Calculated properties

rev-vdW-DF2 gives Mo3Nb3Ti2 in Pmm2 (biaxial ε∥ = +1.2%, (010) plane) a N(E) within ~0.2 eV of EF of 1.275 states/eV per atom.

DFT (PBE) gives Ni8GeSi7 in Pm (uniaxial [001] strain of +3.6%, laterally clamped) (remark: doubtful) an energy relative to the unstrained structure of 11.17 meV atom⁻¹.

DFT (r2SCAN) predicts that SiSn in P3m1 (at p = 4 GPa) has an average volume per atom of 25.6 A^3/atom.

PBE+D3(BJ) gives InSb3STe2Se3 in Cm an average volume per atom of 28.1 A^3/atom.

GW (G0W0@PBE) gives Sc2SeTe2 in R3m a computed direct band gap of 2.260 eV.

DFT (PBE) predicts that TiPdSi2 in P21/m (at 9 GPa) has a N(E) within ~0.2 eV of EF of 0.321 states/eV per atom.

DFT (r2SCAN) gives GeSi2C2Sn in Cm (under uniaxial strain of +1% in the [010] direction) a d_max from Ge to its first coordination shell of 2.547 Å and an average transverse strain of -0.181 %.

MACE-MPA-0+D3(BJ) (machine-learned potential) gives InGaTe2 in R3m a formation energy per atom of -0.31 eV/atom.